{"formula": "zinc-blende BP", "sg": "F-43m", "case": "Ca on B's site, with the pure elements as reservoirs", "xc": "r2SCAN with HSE06 band edges", "remark": "not converged with the cell's size; not checked against measurements", "midgap formation energy [eV]": 5.70, "lowest-formation-energy charge state at midgap [e]": 0.00}
{"formula": "MgZn3Se4", "sg": "P-43m", "case": "Y-for-Zn substitution (YZn), an ordered alloy, with the pure elements as reservoirs", "xc": "r2SCAN with HSE06 band edges", "remark": "not checked against measurements", "midgap formation energy [eV]": -2.09, "lowest-formation-energy charge state at midgap [e]": 1}
{"formula": "Al4Sb3As", "sg": "P-43m", "case": "interstitial Na atom (Na_i), an ordered alloy, with the pure elements as reservoirs", "xc": "r2SCAN+rVV10 with HSE06 band edges", "remark": "a lower state may be missing; not checked against measurements", "midgap formation energy [eV]": -0.14, "lowest-formation-energy charge state at midgap [e]": 1}
{"formula": "InAlP2", "sg": "P-4m2", "case": "interstitial Pd atom (Pd_i), with the pure elements as reservoirs", "xc": "r2SCAN with HSE06 band edges", "remark": "a lower state may be missing; not checked against measurements", "midgap formation energy [eV]": 0.72, "lowest-formation-energy charge state at midgap [e]": 0.00}
{"formula": "YAl3N4", "sg": "Cm", "case": "Bi-for-Y substitution (BiY), an ordered alloy, with the pure elements as reservoirs", "xc": "DFT-HSE06", "remark": "a hybrid suits this metal reservoir poorly; not checked against measurements", "midgap formation energy [eV]": 5.66, "lowest-formation-energy charge state at midgap [e]": 1, "formation energy at the VBM for charge state +2 [eV]": 2.05, "formation energy at the VBM for charge state +1 [eV]": 3.79, "formation energy at the VBM for charge state 0 [eV]": 6.11, "formation energy at the VBM for charge state -1 [eV]": 9.73}
{"formula": "hafnium(IV) silicate", "sg": "I41/amd", "case": "Er-for-Hf substitution (ErHf), with the pure elements as reservoirs", "xc": "DFT-HSE06", "remark": "a lower state may be missing; a hybrid suits this metal reservoir poorly; the guest's 4f shell is frozen; not checked against measurements", "midgap formation energy [eV]": 0.42, "lowest-formation-energy charge state at midgap [e]": -1, "formation energy at the VBM for charge state +1 [eV]": 3.29, "formation energy at the VBM for charge state -1 [eV]": 4.04}
{"formula": "Ga7AlAs8", "sg": "F-43m", "case": "Hf-for-Ga substitution (HfGa), an ordered alloy, on the 24g site with 4 As neighbours at a mean 2.46 Å, with the pure elements as reservoirs", "xc": "r2SCAN with HSE06 band edges", "remark": "not checked against measurements", "midgap formation energy [eV]": 0.57, "lowest-formation-energy charge state at midgap [e]": 1}
{"formula": "paratellurite (tellurium(IV) oxide)", "case": "Mn-for-Te substitution (MnTe), with the pure elements as reservoirs", "xc": "DFT-HSE06", "remark": "a hybrid suits this metal reservoir poorly; not checked against measurements", "midgap formation energy [eV]": -2.22, "lowest-formation-energy charge state at midgap [e]": -2, "formation energy at the VBM for charge state +3 [eV]": -1.27, "formation energy at the VBM for charge state +2 [eV]": -1.25, "formation energy at the VBM for charge state 0 [eV]": -0.97, "formation energy at the VBM for charge state -1 [eV]": 0.00}
{"formula": "InAl3P4", "sg": "P-43m", "case": "Hf on In's site, an ordered alloy, with the pure elements as reservoirs", "xc": "DFT-HSE06", "remark": "a hybrid suits this metal reservoir poorly; not checked against measurements", "midgap formation energy [eV]": -0.13, "lowest-formation-energy charge state at midgap [e]": 1, "formation energy at the VBM for charge state +1 [eV]": -1.33, "formation energy at the VBM for charge state 0 [eV]": 0.66}
{"formula": "GaAl3P4", "sg": "P-43m", "case": "Fe-for-Ga substitution (FeGa), an ordered alloy, with the pure elements as reservoirs", "xc": "r2SCAN with HSE06 band edges", "remark": "not checked against measurements", "midgap formation energy [eV]": 1.65, "lowest-formation-energy charge state at midgap [e]": 0.00}
{"formula": "rhombohedral diantimony tritelluride", "case": "Mn-for-Sb substitution (MnSb), with the pure elements as reservoirs", "xc": "r2SCAN+rVV10 with HSE06 band edges", "remark": "an unsure finite-size correction; not checked against measurements", "midgap formation energy [eV]": -1.04, "lowest-formation-energy charge state at midgap [e]": -1}
{"formula": "paraguanajuatite (dibismuth triselenide)", "case": "In-for-Bi substitution (InBi), with the pure elements as reservoirs", "xc": "DFT-HSE06", "remark": "not checked against measurements", "midgap formation energy [eV]": -0.47, "lowest-formation-energy charge state at midgap [e]": 0.00, "formation energy at the VBM for charge state 0 [eV]": -0.47}